First-principles data

[r2SCAN] underdense amorphous InGaZnO4 of density 4.75 g/cm³, Ga atom (bonded to 5 O; 3.44 Å from the defect) at an O vacancy (charge +2; the missing O was bonded to 1 In, 1 Ga and 2 Zn; nearest metals Zn at 2.0 Å, Ga at 2.1 Å, Zn at 2.1 Å, In at 2.9 Å and Zn at 3.1 Å) (remark: not checked against measurements; a learned potential made the glass; without the cell's charged background, about 0.2 eV higher per unit of positive charge; with the core hole its sign may differ): Ga 1s binding energy shift without final-state effects, relative to the Ga average in the defect-free film = -0.11 eV, ΔEB(Ga 1s, initial state) with respect to the same site in the defect-free cell = 0.00 eV